Computed values

formula; symmetry; case; theory; remark; activation energy of diffusion with equilibrium vacancies, Ru-rich [eV]; activation energy of diffusion with equilibrium vacancies, Al-rich [eV]
Ru2Al3; I4/mmm; Ru migration by the vacancy mechanism, self-diffusion, rich limits set by the pure elements or spontaneous vacancies, ignoring other compounds; DFT (r2SCAN); "this method missed its lab check; diffusion in real samples may be far faster"; 5.73; 3.81